Computed values

solid Mn(C14H23)2 (C14H23 has SMILES CC(C)c1cc(C(C)C)c(C(C)C)[cH-]1), molecular crystal, space group P$\bar{1}$, Z = 1 in the primitive cell by rev-vdW-DF2 (remark: this method missed its lab check on differences between like compounds; this functional's sublimation energies depend on the pseudopotentials) => static sublimation energy (no vibrations) 150.9 kJ/mol, sublimation enthalpy at 298 K (estimated as the static energy minus 2RT) 146.0 kJ/mol, energy to separate the crystal into unrelaxed molecules 160.8 kJ/mol, energy change of a free molecule on relaxing from its shape in the crystal -9.9 kJ/mol
(100) 180° domain wall in orthorhombic Pca21 Hf$_{0.5}$Zr$_{0.5}$O$_2$, with the tetragonal pattern reversed and the polar layers in register, cations ordered in planes that alternate along c, at +1% biaxial strain across the polar axis by r2SCAN+rVV10 => mean bond length of Hf (inside a domain) 2.154 Å, mean bond length of Zr (inside a domain) 2.170 Å, mean bond length of Hf (at the wall) 2.163 Å, mean bond length of Zr (at the wall) 2.182 Å, mean bond length of Hf (at the moving wall's transition state) 2.145 Å, mean bond length of Zr (at the moving wall's transition state) 2.180 Å
4H-SiC (space group P63mc), interstitial O, 4H polytype, charge +1, spin 1/2, about Cs symmetry, nucleus: Si with 4 C at 1.86 to 1.89 Å, 4.41 Å from the atom with the most spin, mean of 2 alike by DD-PBE0 on HSE06 geometries (remark: the isotropic part lacks core polarization) => isotropic ²⁹Si hyperfine coupling a -12.1 MHz, axial ²⁹Si hyperfine coupling b (A∥ = a + 2b) -1.51 MHz
splitting of a free SbF$_5$ molecule into neutral SbF$_4$ and F fragments by PBE0-D3(BJ)//ωB97X-D3(BJ) (remark: not checked against measurements) => bond dissociation energy at 0 K 4.00 eV
sapphire (Al$_2$O$_3$), Ru$_{\mathrm{i}}$, total magnetic moment 1 μB for q = -1 and 0 μB for q = -2 by DFT-HSE06 (remark: one charge is never the lowest (negative U); such values missed their lab check) => relaxation energy (charge -1, from the geometry of charge -2) 1.67 eV, Huang Rhys factor (charge -1, from the geometry of charge -2) 49, effective phonon energy (charge -1, along the -1/-2 configuration coordinate) 28 meV, relaxation energy (charge -2, from the geometry of charge -1) 1.74 eV, Huang Rhys factor (charge -2, from the geometry of charge -1) 41, effective phonon energy (charge -2, along the -1/-2 configuration coordinate) 36 meV
wurtzite GaN with B on 8.33% of the cation sites, (0001) film at +1% biaxial strain, one quasi-random Ga44B4N48 cell, single domain by r2SCAN+rVV10 => clamped-ion piezoelectric constant e33 -0.83 C/m², internal-strain part of the piezoelectric constant e33 1.59 C/m², clamped-ion elastic constant C33 473 GPa
amorphous In-Ga-Zn oxide (In:Ga:Zn = 3:1:2), Ga atom (bonded to 4 O at 1.82 to 1.88 Å), defect-free, quenched sample 4 by HSE06 on r2SCAN geometries (remark: such values missed their lab check; a learned potential made the glass) => quadrupole coupling C_Q of ⁷¹Ga -13.9 MHz
aqueous cleavage of the Si-O bond of Si(OH)-O at a corner of the prism Si6O9, on the edge between its two triangles, whose other corners bear H (a cluster model of SiO2) by HF with H3O⁺, 3 further explicit waters, etchant at 1 mol/L, its parts already together, a second alternative to the lowest path found, associative path by ωB97M-V/C-PCM//B3LYP-D4 (remark: this method missed its lab check) => Gibbs energy barrier at 25 °C (largest rise from the reactants or any minimum reached first) 81.1 kJ/mol
gas-phase oxidative addition Pt(CH3)2(cod) + HI → PtH(CH3)2(cod)I, cod: 1,5-cyclooctadiene by PW6B95-D3(BJ)//ωB97X-D3(BJ) (remark: the same calculation in ωB97M-V missed its lab check on transition metals' reaction enthalpies; a species has a lower, rearranged form; the path may end in a higher isomer of the product) => reaction enthalpy at 298 K -36.2 kJ/mol
gas-phase dissociation OSiMe3 → SiMe3 + O, parent molecule: trimethylsiloxyl radical by B2GP-PLYP-D3(BJ)//ωB97X-D3(BJ) (remark: not checked against measurements) => bond dissociation energy at 0 K 4.85 eV
H-covered Ge(110), reaction SiHCl3(g) + H* → SiHCl2* + HCl(g) (exchange with a surface group; the two bonds swap partners) at a surface Ge atom, 1.36 nm² cell by transition-state theory on HSE06-D3(BJ)//r2SCAN+rVV10 (remark: not checked against measurements) => log10 of the rate of crossing the barrier in s⁻¹ (from the gas at 1 Torr, per free site, 300 °C) -14.0, log10 of the rate of crossing the barrier in s⁻¹ (from the gas at 1 Torr, per free site, 400 °C) -11.6, log10 of the rate of crossing the barrier in s⁻¹ (from the gas at 1 Torr, per free site, 500 °C) -9.8, log10 of the rate constant of crossing the barrier in s⁻¹ (from the adsorbed state, 300 °C) -6.0, log10 of the rate constant of crossing the barrier in s⁻¹ (from the adsorbed state, 400 °C) -3.2, log10 of the rate constant of crossing the barrier in s⁻¹ (from the adsorbed state, 500 °C) -1.1
2H-WS$_2$ (space group P6$_3$/mmc), Sn$_{\mathrm{S}}$ by r2SCAN+rVV10 => Bader charge of the Sn atom (defect charge +1) 0.76 e, Bader charge of the Sn atom (defect charge -1) 0.41 e, Bader charge of the Sn atom (defect charge -2) 0.28 e
gas-phase ligand exchange Al(CH3CH(CH3)O)(CH3)2 + AlH3 → AlH(CH3CH(CH3)O)(CH3) + AlH2(CH3) by collision-limit rate theory on PBE0-D3(BJ)//ωB97X-D3(BJ) (remark: not checked against measurements; no saddle was found, and the real rate may be far lower; the pair may be trapped as a complex) => log10 of an upper bound on the rate constant in cm³ molecule⁻¹ s⁻¹ (100 °C, high-pressure limit) -9.5, log10 of an upper bound on the rate constant in cm³ molecule⁻¹ s⁻¹ (200 °C, high-pressure limit) -9.4, log10 of an upper bound on the rate constant in cm³ molecule⁻¹ s⁻¹ (300 °C, high-pressure limit) -9.4, log10 of an upper bound on the rate constant in cm³ molecule⁻¹ s⁻¹ (400 °C, high-pressure limit) -9.3
wurtzite GaN (space group P6$_3$mc), Al$_{\mathrm{Ga}}$–v$_{\mathrm{Ga}}$, charge state -3 by DFT-r2SCAN => Bader charge of N (one atom 1.2 Å from the defect's centre) -1.82 e, Bader charge of N (mean over 2 atoms 2.5 Å from the defect's centre) -1.81 e, Bader charge of N (mean over 2 atoms 2.7 Å from the defect's centre) -1.58 e, Bader charge of Ga (mean over 4 atoms 2.7 Å from the defect's centre) 1.61 e, Bader charge of N (one atom 3.4 Å from the defect's centre) -1.79 e, Bader charge of Ga (mean over 2 atoms 3.5 Å from the defect's centre) 1.61 e
a-TiO$_2$ with an OH site density of 4.1 sites/nm², reaction Ru(EtCp)2 → Ru(EtCp)* + EtCp* (Ru(EtCp)2 = bis(ethylcyclopentadienyl)ruthenium), 1.46 nm² of surface per supercell by r2SCAN+rVV10 (remark: this method missed its lab check on barriers; a higher saddle may lie on the way; one patch of a glass that a learned potential made; the saddle covers only part of the step; the saddle may be that of another motion) => activation barrier (from the adsorbed state) 3.08 eV, transition-state energy (relative to the separated reactants) 1.82 eV
gas-phase reaction Nb((CH3)3CN)(N(CH3)2)3 → Nb((CH3)3CN)(N(CH3)2)2 + N(CH3)2 by a collision-limit estimate on CCSD(T)//PBE0-D3(BJ) with Lindemann falloff (remark: not checked against measurements) => log10 of an upper bound on the rate constant in s⁻¹ (300 °C, in 100 Pa of N2) -11.9
gas-phase dissociative ionization e⁻ + GeF4(thf) → GeF4⁺ + THF + 2 e⁻, thf: tetrahydrofuran by PBE0-D3(BJ)//ωB97X-D3(BJ) (remark: not checked against measurements) => thermochemical threshold energy at 0 K 15.06 eV
NH$_2$ adsorbed on Ir(111)-(2×2)-O with 0.25 ML O in fcc hollows, adsorbed as the whole molecule, 0.98 per square nanometre by RPBE => shortest bond from adsorbate N to surface Ir 2.08 Å
borophosphosilicate glass (BPSG) with 3 B and 2 P atoms per 14 Si atoms (Si$_{28}$B$_6$P$_4$O$_{75}$ cell), one HF molecule, most stable site in a single supercell, center 2.52 Å from the nearest unperturbed host atom, shortest guest–host distance d(H–O) = 1.61 Å by PBE0-D3(BJ) on r2SCAN+rVV10 geometries (remark: not checked against measurements; the glass is a bond-switching model; for the intact gas, which may also react with the glass) => solution energy (from the free gas, negative if bound) -0.64 eV
gaseous IrHF, name: fluorohydridoiridium by ωB97M-V//ωB97X-D3(BJ) (remark: a ground state's spin is unsure) => electronic energy of the quartet relative to the doublet 0.12 eV
gas-phase reaction Nb(NMe2)5 + HF → NbF(NMe2)4 + HNMe2 by ωB97M(2)//PBE0-D3(BJ) (remark: not checked against measurements; the reactants first form a complex; the barrier from the reactants' complex may be much higher) => activation enthalpy at 298 K (one step, from separated reactants) -43.1 kJ/mol
polar orthorhombic (Pca21) ZrO2 with Sn on 3.12% of the cation sites, stress-free, one quasi-random Zr31SnO64 cell, uniform polarization reversal with the polar and spacer layers swapping roles by DFT (LDA) (remark: not checked against measurements) => energy of the reversed state relative to the start, with the dopants left in place -0.1 meV per formula unit, spontaneous polarization (half the charge switched along c) 55.7 μC/cm²
O vacancy near the interface of HfO$_2$ on SiO$_2$ on Si(001), 0.1 Å into the amorphous HfO2 from interface 2, the first interface of SiO2 with HfO2, at a site bonded to 2 Hf + 1 Si by TASK (remark: one site in one model; a nearby site is lower; a lower state of another sort isn't counted; the defect moves or rebonds away from this site; not converged with the cell's size; the same calculation in HSE06 missed its lab check) => effective correlation energy U (charge 0) 1.88 eV
low-density a-InGaZnO$_4$ model with ρ = 4.75 g·cm⁻³, O atom (bonded to 1 In, 1 Ga and 1 Zn at 1.83 to 2.09 Å), non-defective cell, melt-quench realization 8 by LAK on r2SCAN geometries (remark: such values missed their lab check; a learned potential made the glass) => quadrupole coupling C_Q of ¹⁷O -3.17 MHz
gaseous COCl2, name: carbonyl chloride by CCSD(T)//ωB97X-D3(BJ) (remark: not checked against measurements) => adiabatic electron affinity 1.17 eV, anion vertical detachment energy 3.32 eV
gaseous CoClBr, name: bromochlorocobalt by ωB97M-V without VV10//ωB97X-D3(BJ) => dipole moment 0.24 D
gaseous MoCp2(OMe)2, name: bis(cyclopentadienyl)dimethoxomolybdenum by ωB97X-D3(BJ) => Hirshfeld charge on the Mo atom 0.61 e, Hirshfeld charge on each cyclopentadienyl ligand 0.00 e, least positive Hirshfeld charge on one methoxo ligand -0.33 e, most positive Hirshfeld charge on one methoxo ligand -0.28 e
dissociation of adsorbed CH$_2$CHNH$_2$ into adsorbed CHCHNH$_2$ and H on the Al/Ni-terminated NiAl(110) surface by r2SCAN+rVV10//rev-vdW-DF2 (remark: the same calculation in rev-vdW-DF2 missed its lab check) => activation barrier from the adsorbed reactant 0.60 eV, energy of the transition state relative to the gas-phase reactant -0.50 eV
atomic oxygen on the bare Ta(110) surface, coverage of 0.81 × 10¹⁴ cm⁻² by rev-vdW-DF2 (remark: the same calculation in r2SCAN+rVV10 missed its lab check) => adsorption energy (negative if bound) -8.14 eV, adsorption energy (against half a free O2 molecule) -5.06 eV
magnesium-doped ZrO$_2$ in the polar Pca2_1 phase, Mg on 6.25% of cation sites with compensating V_O on 3.12% of O sites, single-domain (001) epitaxial film at 0% in-plane biaxial strain, single Zr$_{30}$Mg$_2$O$_{62}$ SQS, 1 ∥ long axis, 3 ∥ polarization defined relative to the fluorite phase by r2SCAN+rVV10 (remark: not checked against measurements; the polar phase is strongly distorted) => elastic constant C44 60 GPa, elastic constant C55 62 GPa, elastic constant C66 81 GPa
gaseous AcOnBu, name: butyl acetate by ωB97M-V without VV10//ωB97X-D3(BJ) => dipole moment 2.14 D, mean static electronic polarizability 12.5 Å³
gaseous SiH2Et2, name: diethylsilane by binary-encounter-Bethe (BEB) theory on Hartree-Fock orbitals with an ωB97M-V threshold (remark: not checked against measurements) => electron-impact ionization rate coefficient (Maxwellian electrons, kT = 2 eV) 2.4e-16 m³/s, electron-impact ionization rate coefficient (Maxwellian electrons, kT = 3 eV) 2.3e-15 m³/s, electron-impact ionization rate coefficient (Maxwellian electrons, kT = 5 eV) 1.7e-14 m³/s, electron-impact ionization rate coefficient (Maxwellian electrons, kT = 10 eV) 9.9e-14 m³/s